Simulation summary

compound & space group & functional & static dielectric constant \\
\hline
BaSi2P2 & P42mc & r2SCAN & 16 \\
BaCuF4 & Cmc21 & r2SCAN and HSE06 & 11 \\
Al4C2SeS & I-4 & r2SCAN & 10 \\
BiLaBa$_2$O$_6$ & C2/m & r2SCAN & 24 \\